r2SCAN run on triclinic Sr3Zn8Ga3 (No. 2), neutral interstitial Zn, 28-atom cell finished: density of states within about 0.4 eV of the Fermi level = 0.367 states/eV per atom
HSE06 run on tetragonal Co2AuSe4 (No. 141), neutral vacant Au site, 28-atom cell finished: density of states within about 0.4 eV of the Fermi level = 0.328 states/eV per atom
LDA run on orthorhombic Sr2Ni3(1 1 0) slab (No. 64), 4.5 Å film finished: density of states within about 0.4 eV of the Fermi level = 1.329 states/eV per atom
LDA run on tetragonal ZrTiFe2 (No. 123), Nb dopant on a Ti site, 1 in 8 finished: density of states within about 0.4 eV of the Fermi level = 0.784 states/eV per atom
r2SCAN run on Ta2Cr3Mn (Cmmm) finished: density of states within about 0.4 eV of the Fermi level = 0.739 states/eV per atom
HSE06 run on triclinic TaNb2MoAs4 (No. 1) finished: density of states within about 0.4 eV of the Fermi level = 0.330 states/eV per atom, energy of mixing from NbMoAs2 and TaNbAs2 in the Pc structure = 3.331 meV/atom
PBEsol run on LiMoOsAl (F-43m) finished: density of states within about 0.4 eV of the Fermi level = 0.228 states/eV per atom
PBEsol run on hexagonal Ni3ZnSi2 (No. 191), Al dopant on a Ni site, 1 in 18 finished: density of states within about 0.4 eV of the Fermi level = 0.368 states/eV per atom
vdW-DF run on tetragonal CuAl7 (No. 123), Au dopant on a Cu site, 1 in 4 (remark: doubtful) finished: density of states within about 0.4 eV of the Fermi level = 0.350 states/eV per atom
PBEsol run on KAu2AsO4 (I-42m) finished: density of states within about 0.4 eV of the Fermi level = 0.228 states/eV per atom
PBEsol run on MnPtCu2 (I-4m2), Au substituting for Cu (site 1 of 2), 1 in 16 finished: density of states within about 0.4 eV of the Fermi level = 0.349 states/eV per atom, net spin moment of the cell = 0.061 μB, largest spin moment on one atom = 3.623 μB
LDA run on monoclinic Cu2GeS3 (No. 8), Pd dopant on a Ge site, 1 in 5 finished: density of states within about 0.4 eV of the Fermi level = 0.308 states/eV per atom
rev-vdW-DF2 run on trigonal La3AuAl3Si2 (No. 157) finished: density of states within about 0.4 eV of the Fermi level = 0.475 states/eV per atom
HSE06 run on cubic MgIrNiGa (No. 216), Ca dopant on a Mg site, 12.5% Ca finished: density of states within about 0.4 eV of the Fermi level = 0.315 states/eV per atom
HSE12 run on MgAuSb (I-4m2), neutral Au vacancy, under -2% of biaxial strain in the (001) plane, 24-atom cell finished: density of states within about 0.4 eV of the Fermi level = 0.110 states/eV per atom
r2SCAN run on MoMnNi14 (P4/mmm) finished: density of states within about 0.4 eV of the Fermi level = 1.020 states/eV per atom, spin polarisation near the Fermi level = -51.26 %, largest spin moment on one atom = 3.772 μB